A Si_i center in hawleyite (CdS) was studied in r2SCAN with HSE06 band edges (remark: a lower state may be missing; the guest may have taken a host atom's site; a further charge may be stable), where its maximum stable charge state equals 4 e.